DFT results

AuNa3O2 (P4_2/mnm, No. 136), (100) face, t_film = 4.8 Å
functional: HSE06 hybrid DFT
electron affinity: 1.4 eV

HgCu2GeS3Te (Cm, No. 8), (010) face, t_film = 7.9 Å
functional: r²SCAN+SOC
electron affinity: 4.2 eV

ordered In0.2Al0.8P0.2Sb0.8 (I-4, No. 82), (100) face, t_film = 9.6 Å
functional: HSE12
electron affinity: 4.2 eV

Mo2HfO8, neutral O vacancy (2-fold site) in a sheet, 33 atoms per supercell
functional: r2SCAN meta-GGA
electron affinity: 5.3 eV

Sn4PtS9Se (Cm), sheet, 1 layer
functional: optB86b-vdW
remark: doubtful
electron affinity: 5.1 eV

LiCaAs, (001) film, about 8 Å thick, with Ba for the outermost Ca
functional: SOGGA
electron affinity: 1.4 eV

CuBiSF2 (Cmcm), (100) surface, 7.7 Å film
functional: HSEsol
electron affinity: 3.1 eV

In4ZnP4S (R3m, No. 160), (11-20) face, t_film = 6.2 Å
functional: SCAN+rVV10
electron affinity: 4.5 eV

VLiF6 (C2/m, No. 12), (010) face, t_film = 10.8 Å
functional: EV93
electron affinity: 6.2 eV

Sb2SeTe2 (P2/m, No. 10), nanosheet, 2 layers thick
functional: HSE12
electron affinity: 4.4 eV

NbCuK2Se4 (Fddd, No. 70), (010) face, t_film = 6.7 Å
functional: HISS
electron affinity: 2.6 eV

NbVO5 (P21/m), (010) surface, 5.5 Å film
functional: vdW-DF
electron affinity: 4.8 eV

ordered Na0.5Li0.5BeAs (P-3m1, No. 164), (11-20) face, t_film = 3.8 Å
functional: HSE06 hybrid DFT
electron affinity: 2.3 eV

AlGaBaTe4 (P4/nbm, No. 125), (100) face, t_film = 12.6 Å
functional: HSE12
electron affinity: 3.7 eV

PdYAs (P6_3mc, No. 186), (11-20) face, t_film = 4.3 Å
functional: r2SCAN meta-GGA
electron affinity: 3.6 eV

Cu2ThP2 (P-3m1, No. 164), (11-20) face, t_film = 5.9 Å
functional: r2SCAN meta-GGA
electron affinity: 3.5 eV